First-principles data

| Compound | Symmetry | Theory | Result |
|---|---|---|---|
| orthorhombic MnSiY | Pnma | r2SCAN | Bader volume averaged over Y sites 15.8 Å³; Bader volume averaged over Mn sites 16.3 Å³; Bader volume averaged over Si sites 25.4 Å³ |
| NaHg | Cmcm | r2SCAN | Bader volume averaged over Na sites 10.4 Å³; Bader volume averaged over Hg sites 39.8 Å³ |